{"compound": "aluminium nitride (AlN)", "system": "interstitial Ta (Ta_i)", "method": "DFT-HSE06", "nearest-neighbour distance d_NN of Ta (neighbour: N), charge -2 [Å]": 2.04}